DFT results

Task: estimate the r2SCAN meta-GGA result for C on S's site next to C on S's site in 2H-MoS2 (P63/mmc) (2H polytype, at the measured lattice, charge 0, D3h symmetry).
Answer: carbon–carbon bond distance in the defect centre 1.708 Å and total magnetic moment (spin contribution) 0 μ_B

Task: estimate the r²SCAN+rVV10 result for a C atom (in C4F2; bonded to C, and to 4 Ta of the surface) of reacted hexafluorobutadiene (split into 4 × F (on Ta) and C4F2 (on Ta)) on bare Ta(110) (coverage 0.81 per nm²) (remark: other products may be lower).
Answer: r(C-C) 1.39 Å, closest C–Ta contact distance to the surface 2.07 Å, maximum bond length r$_{max}$(C–Ta_surf) 2.63 Å and z coordinate relative to the highest non-hydrogen atom of the slab without adsorbate 1.3 Å

Task: estimate the HSE06 at r²SCAN's lattice result for B on Si's site next to C on Si's site in 4H-SiC (P63mc) (4H polytype, charge 0, C1 symmetry) (remark: further local modes may be missing).
Answer: d$_{min}$(C–C) at the defect 1.570 Å and average distance between the defect B atom and 3 neighboring C atoms 1.641 Å

Task: estimate the HSE06 at r²SCAN's lattice result for Si on C's site next to interstitial C in C (Fd-3m) (charge +1, C1 but nearly Cs symmetry).
Answer: d$_{min}$(C–C) at the defect 1.298 Å